{"formula": "monoclinic Bi3 Sb1 Se1 Te5", "sg": "Cm, monoclinic", "xc": "LDA", "remark": "doubtful: it includes the strain energy of another functional's geometry", "E_form [eV per atom]": -0.20}
{"formula": "rhombohedral rubidium(I) oxide", "sg": "R-3m, rhombohedral", "xc": "HSE06@PBE", "computed bandgap [eV]": 1.50}
{"formula": "(11-20) rhombohedral Al5 As4 P1 surface", "sg": "R3m, rhombohedral", "case": "6.0-Å-thick slab", "xc": "PET-OMat-S (machine-learned potential)", "γ_surf [J/m^2]": 0.77}
{"formula": "W2Cr5", "sg": "C2/m", "xc": "r²SCAN", "volume per atom [A^3/atom]": 12.8}
{"formula": "cristobalite-type boron orthophosphate", "sg": "I-4, tetragonal", "xc": "GGA-PBE", "computed widest DOS gap near the Fermi level EF [eV]": 7.258, "computed energy separation between the highest filled and lowest empty states [eV]": 7.258}
{"formula": "orthorhombic B2 Nb1 Ti1", "sg": "Amm2, orthorhombic", "case": "neutral B monovacancy (V_B) (site 2 of 2), cell size N_atoms = 28", "xc": "r²SCAN", "maximum host-atom displacement [Å]": 0.154}
{"formula": "(110) D03 Fe3Ga surface", "sg": "Fm-3m, cubic", "case": "4.0-Å-thick slab", "xc": "r²SCAN", "mean density of states in a window of roughly ±0.2 eV centred on EF [states/eV per atom]": 0.712, "spin polarization near the Fermi level [%]": -53.22, "largest single-site spin moment (m_max) [μ_B]": 2.849}
{"formula": "H1 Si3", "case": "atomically thin sheet", "xc": "LDA", "VBM depth below vacuum [eV]": 4.71}
{"formula": "orthorhombic diantimony triselenide", "sg": "Pnma, orthorhombic", "case": "atomically thin sheet, 1-layer", "xc": "PBE+D3(BJ)", "average distance from each atom to its closest neighbor [Å]": 2.714, "thickness d from the bottommost to the topmost atom [Å]": 6.221, "lattice parameter along the a axis [Å]": 3.993, "lattice constant b [Å]": 9.769}
{"formula": "(100) orthorhombic Ca1 O2 Pb1 surface", "sg": "Pmma, orthorhombic", "case": "9.8-Å-thick slab", "xc": "GGA-PBE", "computed lowest direct bandgap [eV]": 1.253}
{"formula": "Cu6Br5Cl", "sg": "P31m", "xc": "PET-OMAD-S (machine-learned potential)", "volume per atom [A^3/atom]": 21.2}
{"formula": "(010) orthorhombic Al1 As2 Ga2 N1 surface", "sg": "Imm2, orthorhombic", "case": "3.8-Å-thick slab", "xc": "optB88-vdW", "EA [eV]": 3.73}
{"formula": "CuPt-ordered In2PAs", "sg": "R3m, rhombohedral", "xc": "PET-MAD-S 1.6+D3(BJ) (machine-learned potential)", "volume per atom [A^3/atom]": 26.6}
{"formula": "monoclinic tungsten sulfide selenide", "sg": "C2/m, monoclinic", "case": "atomically thin sheet, layer count 3", "xc": "GGA-PBE", "EA [eV]": 3.79}
{"formula": "(001) tetragonal indium monobismuthide surface", "sg": "P4/nmm, tetragonal", "case": "14.7-Å-thick slab", "xc": "GGA-PBEsol", "WF [eV]": 4.37}
{"formula": "SnSi4Ge5", "sg": "I-4m2", "xc": "GFN1-xTB (tight binding)", "computed energy separation between the highest filled and lowest empty states [eV]": 0.180}